DFT results

## Si2GeSn (P-4m2, no. 115), (001) plane strained biaxially by -0.5%
DFT (r2SCAN) results
ε⊥ (normal to the (001) plane): 0.366 %